{"formula": "In3NaSe3", "sg": "Pnnm", "xc": "hybrid DFT (HSE06)", "computed smallest direct gap [eV]": 1.35}
{"formula": "Nb2CAs MAX phase", "sg": "P63/mmc", "xc": "r²SCAN+rVV10", "highest ⁹³Nb NQR frequency [MHz]": 1.81}
{"formula": "NiAs-type MgTe", "sg": "P63/mmc", "xc": "r²SCAN, of the electrons alone, at long wavelengths", "birefringence δ": 0.014, "RI": 2.754}
{"formula": "fluorite-type LuH2", "sg": "Fm-3m", "xc": "DFT (r2SCAN)", "lowest principal value of ρe-ph at 300 K from the r2SCAN functional [μΩ cm]": 13.62}
{"formula": "SnSr2O4", "sg": "Cmce", "xc": "DFT (r2SCAN)", "electron band mass [m_e]": 0.41}
{"formula": "In2AsSeBr", "sg": "Cmc21", "xc": "hybrid DFT (HSE06)", "magnetic moment per atom [Bohr magnetons per atom]": 0.00}
{"formula": "Li4BN5", "sg": "C2/m", "xc": "DFT (r2SCAN)", "calculated density [g/cm³]": 1.69, "E_hull (compound itself excluded from the hull) [meV/atom]": 57, "atomization energy per atom [eV per atom]": 4.25}
{"formula": "Ca2Pt2Cd", "sg": "Immm", "xc": "DFT (r2SCAN)", "electrical resistivity of a square nanowire 8 nm wide at 300 K (r2SCAN) [μΩ cm]": 19.7}
{"formula": "CaSrP2O7", "sg": "C2", "xc": "r²SCAN, of the electrons alone, at long wavelengths", "RI": 1.619, "birefringence δ": 0.028}
{"formula": "MnMoGe", "sg": "F-43m", "xc": "DFT (r2SCAN)", "maximum on-site magnetic moment [Bohr magnetons]": 1.83, "magnetic polarization J [T]": 0.25, "magnitude of the spin polarisation of the Fermi-level density of states [%]": 100}
{"formula": "Zn4TeO7", "sg": "F-43m", "xc": "hybrid DFT (HSE06)", "computed VBM–CBM gap [eV]": 1.62}
{"formula": "Zn3PI3", "sg": "P31", "case": "temperature: 300", "xc": "r²SCAN+rVV10", "lattice contribution to the thermal conductivity at 300 K, maximized over direction (Boltzmann equation, r2SCAN functional) [W m-1 K-1]": 1.33, "r2SCAN-BTE orientationally averaged lattice thermal conductivity at 300 K in the isotopically pure limit [W m-1 K-1]": 1.29, "Γ_4ph/Γ_total of heat-carrying phonons at 300 K (r2SCAN, BTE) [%]": 13, "phonon mean free path at 50% cumulative lattice thermal conductivity at 300 K (BTE, r2SCAN) [nm]": 33.0}